When F-43m GaN(110) on F-43m BP(110) is calculated with r2SCAN+rVV10, the interfacial work of separation is 4.09 J m-2, the shortest interfacial contact distance is 1.58 Å and the interface dipole is -1.39 eV.
When Tl (0001) on rock salt-type NaCl (001) is calculated with r2SCAN+rVV10 (remark: this method failed a lab check: a work of adhesion's change between two substrates), the interfacial work of separation is 0.250 J m-2, the work of adhesion Wad (at most 2γ_metal) is 0.252 J m-2 and the contact angle (CA) is 118 deg.
We ran r2SCAN+rVV10 on a film of rhombohedral KPrO2 (10-14) on kesterite-type Cu2ZnSnS4 (001) and found that its interfacial work of separation is 1.10 J m-2 and its shortest interfacial contact distance is 1.93 Å.
We ran r2SCAN+rVV10 on a film of tetragonal Zr2Ni (211) on tetragonal KN3 (100) (remark: this method failed a lab check: work of separation) and found that its interfacial work of separation is 1.28 J m-2.
We ran r2SCAN+rVV10 on F-43m AlSb(110) on Pnma Ca2Ge(011) and found that its interfacial work of separation is 1.13 J m-2, its shortest interfacial contact distance is 2.55 Å and its interface dipole is 1.93 eV.
When a film of rhombohedral Cs2O (0001) on rhombohedral KBrO3 (11-20) is calculated with r2SCAN+rVV10, the interfacial work of separation is 0.157 J m-2, the shortest interfacial contact distance is 3.24 Å and the interface dipole is -0.939 eV.
We ran r2SCAN+rVV10 on a film of distorted antiperovskite Ca3AsN (110) on zircon-type ZrSiO4 (100) and found that its interfacial work of separation is 1.02 J m-2, its shortest interfacial contact distance is 2.37 Å and its interface dipole is -1.10 eV.
We ran r2SCAN+rVV10 on Pt (111) on monoclinic tungsten trioxide-type WO3 (001) (remark: this method failed a lab check: a work of adhesion's change between two substrates) and found that its interfacial work of separation is 0.620 J m-2, its work of adhesion Wad (at most 2γ_metal) is 0.617 J m-2 and its contact angle (CA) is 135 deg.
When a film of tetragonal WSi2 (001) on body-centered cubic W (100), fit 2 is calculated with r2SCAN+rVV10, the interfacial work of separation is 6.22 J m-2, the shortest interfacial contact distance is 2.64 Å and the ΔΦ (film relative to the substrate) is 0.428 eV.
We ran r2SCAN+rVV10 on a film of cubic HfN (100) on tetragonal CaMoO4 (001) (remark: this method failed a lab check: work of separation) and found that its interfacial work of separation is 1.91 J m-2.
When a film of orthorhombic Cu2GeTe3 (010) on cubic MgSe (100) is calculated with r2SCAN+rVV10 (remark: this method failed a lab check: work of separation), the interfacial work of separation is 0.264 J m-2.
We ran r2SCAN+rVV10 on a film of hexagonal K3Bi (0001) on cubic Tl2PtCl6 (111) and found that its interfacial work of separation is 0.785 J m-2, its shortest interfacial contact distance is 2.88 Å and its interface dipole is -3.02 eV.